Computed values

When an In atom (bonded to 6 O; 3.10 Å from the defect) at interstitial H (charge -1; as H on metal; nearest metals In at 1.9 Å, Zn at 2.1 Å, Ga at 2.1 Å, Zn at 2.3 Å and In at 3.1 Å) in amorphous InGaZnO4 is calculated with r2SCAN (remark: such values missed their lab check, which had only other elements; a learned potential made the glass; usually not the lowest form at this charge), the ¹¹⁵In nuclear quadrupole coupling constant (C_Q) is 153 MHz and the electric field gradient asymmetry parameter is 0.37.